[DFT-PBEsol] Tl2SnSe3 [P-1]: m_e* = 0.25 m_0
[HSE06+D3] Pt5S8Se2 [P-3m1], under 2 GPa: calculated minimum vertical band gap = 1.256 eV
[SCAN] Ni3PO7 [R3m] (remark: not the ground state; doubtful): density of states within about 0.4 eV of the Fermi energy = 0.530 states/eV per atom
[DFT-HSE06] Cd2MgSSe2 [P-3m1]: optical absorption threshold at 10 per micron = 3.417 eV, 589 nm reflectivity = 23.49 %, refractive index n (λ = 589 nm) = 2.881, k at 589 nm = 0.004, refractive index n (λ = 193 nm) = 1.913, k at 193 nm = 2.078
[DFT-r2SCAN] Ru2BiO6 [P-31m], +3% biaxial strain in the (0001) plane, other dimensions held (remark: doubtful: the average over energy may be far from the value at the Fermi level itself, and can even change the other way): density of states within about 0.2 eV of the Fermi energy = 0.783 states/eV per atom
[DFT-PBEsol] WNb6 [I4/mmm]: density of states within about 0.2 eV of the Fermi energy = 1.250 states/eV per atom
[DFT-PBEsol] Cs2NbI6 [Fm-3m], +2.4% isotropic strain within the (110) plane: average volume per atom = 42.0 A^3/atom
[PBEsol+DMFT] C54 RuAl2, ε_[010] = +1.2%, uniaxial: largest persistent d-electron local moment in the paramagnet = 0.065 μB, largest unscreened (instantaneous) d-shell local moment = 1.404 μB
[DFT-PBEsol] Sc2MnNi3 [Cmmm], ε_[001] = +0.8%, uniaxial: cell parameter a = 4.133 Å, lattice parameter b = 12.61 Å, lattice constant c = 3.213 Å, ρ = 6.364 g/cm^3, average nearest-neighbor distance = 2.561 Å, minimum first-shell coordination distance d_min of Ni = 2.521 Å
[r2SCAN+D3(BJ)] C14H10N4O4 [P-1]: E_form = -0.23 eV atom⁻¹
[DFT-r2SCAN] Sc3Ga2N5 [I-4m2], -3.6% isotropic strain within the (001) plane: cell parameter a = 3.220 Å, lattice constant c = 24.73 Å, ρ = 4.460 g/cm^3, average nearest-neighbor distance = 2.019 Å, minimum first-shell coordination distance d_min of N = 1.960 Å, largest N–ligand distance in the first coordination shell = 2.081 Å
[DFT-r2SCAN] WS2, sheet, +0.5% biaxial strain in its plane: lowest Γ-point phonon frequency excluding acoustic modes (imaginary reported as negative) = 293.2 cm⁻¹
[DFT-r2SCAN] Nb2AlC MAX phase: cell parameter a = 3.102 Å, lattice constant c = 13.94 Å, ρ = 6.428 g/cm^3, average nearest-neighbor distance = 2.354 Å, minimum first-shell coordination distance d_min of C = 2.184 Å, largest C–ligand distance in the first coordination shell = 2.184 Å [measured: a = 3.1, c = 13.8 Å (MAX phase), density = 6.44 g/cm³ (ceramic)]
[DFT-r2SCAN] InAlWO6 [P-31c]: m_e* = 1.03 m_0
[rev-vdW-DF2] BaZnSb2 [P4/nmm]: calculated bandgap = 0.00 eV
[PET-OMat-S (machine-learned potential)] La2Rh4FeP3 [P-4m2]: bulk modulus = 147 GPa
[TPSS] SnSi5 [P2/c] (remark: doubtful: it includes the strain energy of another functional's geometry): E_form = 0.10 eV atom⁻¹
[CHGNet 0.3.0 (machine-learned potential)] Ba3Fe2CuO8 [Pmmm]: polycrystalline shear modulus in the Voigt-Reuss-Hill approximation = 45.10 GPa, VRH Young's modulus = 117.1 GPa, Poisson's ratio (Voigt–Reuss–Hill average) = 0.299, polycrystalline longitudinal elastic wave velocity v_l = 5.096 km s⁻¹, transverse elastic wave velocity in the polycrystal = 2.730 km s⁻¹, θ_D^el = 376.4 K
[MACE-MPA-0 (machine-learned potential)] Hf2ZrNi4P4 [I-42m]: average volume per atom = 14.7 A^3/atom
[r2SCANh] C4F6 [R-3m], under 4.5 GPa: calculated bandgap = 7.11 eV
[HSE12s] Mn3IrRhSe8 [Cm], under 4 GPa (remark: not the ground state): calculated bandgap = 0.00 eV
[Stillinger-Weber (force field)] Zn4S2SeTe [P3m1], ε_[0001] = -1%, uniaxial: average volume per atom = 22.9 A^3/atom
[DFT-HSE06] Cu2HPTe4 [P1] (remark: doubtful): calculated minimum vertical band gap = 0.450 eV
[DFT-r2SCAN] MoIr [Pmma], in the unit cell of NbIr: average nearest-neighbor distance = 2.788 Å, average nearest-neighbor distance at the 12-coordinate Mo site = 2.821 Å